DFT results

Within MACE-MPA-0 (machine-learned potential), the (11-20) surface plane of MoTiN2 (space group P-6m2, #187) (8.5 Å thick film) is found to have a surface formation energy of 2.16 J/m^2.
The (100) surface plane of CuCsCl2Br (space group Cmcm, #63) (14.5 Å thick film) was studied in PET-OMat-S (machine-learned potential), where its surface formation energy equals 0.11 J/m^2.
The (101) surface plane of CuO (copper(II) oxide) (space group P42/mmc, #131) (7.7 Å thick film) was studied in PW91 (remark: doubtful: it includes the strain energy of another functional's geometry), where its surface formation energy equals 0.82 J/m^2.
The (100) surface of GeSiO4 (space group Pmn21) (7.0 Å film) was studied in SevenNet-l3i5 (machine-learned potential), where its surface formation energy equals 2.11 J/m^2.
As measured, Bi (phase not stated) has a mean surface energy of 0.55 J/m² (523 K). The (0001) surface plane of alpha-elemental bismuth (7.7 Å thick film) was studied in PET-MAD-S 1.6 (machine-learned potential), where its surface formation energy equals 0.16 J/m^2.
When Co (Fm-3m) is measured, the mean surface energy is 2.282 J/m² (high temperature, near melting point). The (001) surface of Co (space group Fm-3m) (8.7 Å film) was studied in SevenNet-0 (machine-learned potential), where its surface formation energy equals 2.13 J/m^2.
The (100) surface plane of ordered Hf0.5Ti0.5O2 (space group P-421m, #113) (7.0 Å thick film) was studied in GGA-PBE (remark: doubtful: it includes the strain energy of another functional's geometry), where its surface formation energy equals 1.01 J/m^2.
The (110) surface plane of Hg2Mg (space group I4/mmm, #139) (13.8 Å thick film) was studied in GGA-PBEsol (remark: doubtful: it includes the strain energy of another functional's geometry), where its surface formation energy equals 0.46 J/m^2.
The (001) surface plane of FeSi-type osmium monosilicide (4.7 Å thick film) was studied in GGA-PBEsol, where its surface formation energy equals 2.74 J/m^2.
The (110) surface plane of CdAg2Li (space group Fm-3m, #225) (4.6 Å thick film) was studied in GGA-PBEsol, where its surface formation energy equals 0.80 J/m^2.
Within SevenNet-l3i5 (machine-learned potential), the (010) surface plane of Zn2CdMgTe4 (space group Cm, #8) (6.7 Å thick film) is found to have a surface formation energy of 0.24 J/m^2.
Within GGA-PBEsol, the (11-20) surface of PtNi2CuAl6 (space group P3m1) (8.2 Å film) is found to have a surface formation energy of 1.63 J/m^2.
Within Tersoff (force field), the (100) surface plane of CSi2 (space group Imm2, #44) (9.7 Å thick film) is found to have a surface formation energy of 1.62 J/m^2.
The (110) surface plane of CrTiN2 (space group P4/mmm, #123) (8.4 Å thick film) was studied in WC (remark: doubtful: it includes the strain energy of another functional's geometry), where its surface formation energy equals 1.46 J/m^2.
Within GGA-PBEsol, the (11-20) surface of Pb2SSe (space group R-3m) (4.3 Å film) (remark: doubtful: it includes the strain energy of another functional's geometry) is found to have a surface formation energy of 0.35 J/m^2.
Within GGA-PBEsol, the (100) surface plane of InHg2 (space group I4/mmm, #139) (3.7 Å thick film) is found to have a surface formation energy of 0.49 J/m^2.
Within revPBE, the (11-20) surface plane of Si2CGe (space group R3m, #160) (10.0 Å thick film) (remark: doubtful: it includes the strain energy of another functional's geometry) is found to have a surface formation energy of 0.15 J/m^2.
The (110) surface plane of zinc-blende cadmium(II) selenide (8.8 Å thick film) was studied in DFT-LDA (remark: doubtful: it includes the strain energy of another functional's geometry), where its surface formation energy equals 0.41 J/m^2.
Within r²SCAN+D3(BJ), the (100) surface plane of ordered Ga0.5Al0.5 (space group Aem2, #39) (9.1 Å thick film) (remark: doubtful: it includes the strain energy of another functional's geometry) is found to have a surface formation energy of 1.00 J/m^2.
The (001) surface plane of Co2MoB4 (space group Immm, #71) (6.2 Å thick film) was studied in r2SCAN meta-GGA, where its surface formation energy equals 2.62 J/m^2.
The (11-20) surface of AgCuAl2 (space group P-6m2) (7.1 Å film) was studied in SevenNet-0 (machine-learned potential), where its surface formation energy equals 0.79 J/m^2.
The (010) surface of Pb2ZrTiO6 (space group Amm2) (8.0 Å film) was studied in r2SCAN meta-GGA (remark: doubtful: it includes the strain energy of another functional's geometry), where its surface formation energy equals 0.80 J/m^2.
The (11-20) surface plane of InZnScO4 (space group R3m, #160) (5.2 Å thick film) was studied in MACE-MPA-0 (machine-learned potential), where its surface formation energy equals 1.05 J/m^2.
The (110) surface plane of half-Heusler titanium cobalt antimonide (8.3 Å thick film) was studied in GGA-PBEsol (remark: doubtful: it includes the strain energy of another functional's geometry), where its surface formation energy equals 2.13 J/m^2.
Within SevenNet-l3i5 (machine-learned potential), the (001) surface of WMo2Ge4Si2 (space group C2/m) (18.7 Å film) is found to have a surface formation energy of 1.23 J/m^2.
Within SevenNet-l3i5 (machine-learned potential), the (110) surface plane of Al2CoMn (space group P4/mmm, #123) (7.9 Å thick film) is found to have a surface formation energy of 1.68 J/m^2.
Within MACE-MPA-0 (machine-learned potential), the (010) surface of PdNiGe2 (space group Pmc21) (18.0 Å film) is found to have a surface formation energy of 1.31 J/m^2.
Within GGA-PBE, the (101) surface plane of tetragonal Ba-122 (3.8 Å thick film) (remark: doubtful) is found to have a surface formation energy of 1.08 J/m^2.
When W (Im-3m) is measured, the mean surface energy is 2.9 J/m² (crystal-vapour). The (110) surface of W (space group Im-3m) (6.7 Å film) was studied in LDA+SOC (remark: doubtful: it includes the strain energy of another functional's geometry), where its surface formation energy equals 3.76 J/m^2.
The (110) surface of W2MoGe2Si4 (space group Imm2) (9.3 Å film) was studied in GGA-PBE, where its surface formation energy equals 2.25 J/m^2.
Within DFT-LDA, the (111) surface plane of NiSi2 (nickel disilicide) (space group Fm-3m, #225) (6.2 Å thick film) (remark: doubtful: it includes the strain energy of another functional's geometry) is found to have a surface formation energy of 1.35 J/m^2.
Experimentally, TiO2 (rutile, P42/mnm) has a mean surface energy of 2.2 J/m² (anhydrous surface). Within Buckingham (force field), the (110) surface of rutile TiO2 (space group P42/mnm) (9.9 Å film) is found to have a surface formation energy of 1.80 J/m^2.